{"formula": "Rh(acac)3* on Rh(111) with 11.4 Al* per nm²", "case": "1.57 nm² cell, acac: acetylacetonate", "xc": "RPBE//rev-vdW-DF2", "remark": "the same calculation in rev-vdW-DF2 missed its lab check on clean surfaces; the surface itself rearranges; the layer has a lower arrangement that the search missed; the search may have missed a lower arrangement of the layer", "adsorption energy (negative if bound) [eV]": -0.27, "change in adsorption energy from the clean surface (positive if weaker) [eV]": -1.82}